## MgCdZn<sub>2</sub>Se<sub>4</sub> (I-42m)
r²SCAN+rVV10 results
minimum energy separation to the next conduction band for states near the CBM: 1.45 eV
effective electron mass m<sub>n</sub>* in the direction of lowest mass: 0.15 m_e
largest principal value of the conduction-band effective mass tensor: 0.16 m_e
splitting between the spin-up and spin-down conduction band minima: 0.00 eV
interband spacing to the next-higher band at the electron band edge: 1.52 eV
minimum energy spacing between the highest and second-highest valence bands near the band edge: 0.00 eV

## Be<sub>4</sub>TeO<sub>7</sub> (F-43m)
a calculation of effective masses (r²SCAN on HSE06's structure, without spin-orbit coupling) results
remark: or more
minimum energy separation to the next conduction band for states near the CBM: 5.00 eV
interband spacing to the next-higher band at the electron band edge: 5.00 eV

## NiUO4 (Imma)
r²SCAN+U+rVV10 results
minimum energy separation to the next conduction band for states near the CBM: 0.00 eV
effective electron mass m<sub>n</sub>* in the direction of lowest mass: 5.89 m_e
largest principal value of the conduction-band effective mass tensor: 23.86 m_e
splitting between the spin-up and spin-down conduction band minima: 0.00 eV
interband spacing to the next-higher band at the electron band edge: 0.10 eV
minimum energy spacing between the highest and second-highest valence bands near the band edge: 0.02 eV

## boron nitride (BN) (P6<sub>3</sub>/mmc)
r²SCAN+rVV10 results
minimum energy separation to the next conduction band for states near the CBM: 1.89 eV
effective electron mass m<sub>n</sub>* in the direction of lowest mass: 0.42 m_e
largest principal value of the conduction-band effective mass tensor: 0.81 m_e
splitting between the spin-up and spin-down conduction band minima: 0.00 eV
interband spacing to the next-higher band at the electron band edge: 2.15 eV
minimum energy spacing between the highest and second-highest valence bands near the band edge: 0.63 eV